Computed values

CaY2Bi2 in P4/mbm | r2SCAN+rVV10 | principal component of the electric field gradient at the calcium site -1.27 ×10²¹ V/m² | Ca quadrupolar asymmetry parameter η_Q 0.00 | unsigned quadrupole coupling constant (QCC) of Ca 1.26 MHz | highest-frequency Ca NQR line 0.269 MHz | principal component of the electric field gradient at the yttrium site 3.58 ×10²¹ V/m² | Y quadrupolar asymmetry parameter η_Q 0.84
tetragonal VPd2Pt9 in P4/mmm | r²SCAN | principal component of the electric field gradient at the vanadium site -2.32 ×10²¹ V/m² | V quadrupolar asymmetry parameter η_Q 0.00 | unsigned quadrupole coupling constant (QCC) of V 2.91 MHz | highest-frequency V NQR line 0.625 MHz | principal component of the electric field gradient at the palladium site -1.68 ×10²¹ V/m² | Pd quadrupolar asymmetry parameter η_Q 0.00
SrScPt in P4/nmm | r²SCAN | principal component of the electric field gradient at the strontium site -0.96 ×10²¹ V/m² | Sr quadrupolar asymmetry parameter η_Q 0.00 | unsigned quadrupole coupling constant (QCC) of Sr 7.10 MHz | highest-frequency Sr NQR line 1.18 MHz | principal component of the electric field gradient at the scandium site 2.10 ×10²¹ V/m² | Sc quadrupolar asymmetry parameter η_Q 0.00
orthorhombic NaGaGeTe3 in Cmcm | r2SCAN+rVV10 | principal component of the electric field gradient at the sodium site 0.30 ×10²¹ V/m² | Na quadrupolar asymmetry parameter η_Q 0.20 | unsigned quadrupole coupling constant (QCC) of Na 0.762 MHz | highest-frequency Na NQR line 0.384 MHz | principal component of the electric field gradient at the gallium site -4.69 ×10²¹ V/m² | Ga quadrupolar asymmetry parameter η_Q 0.59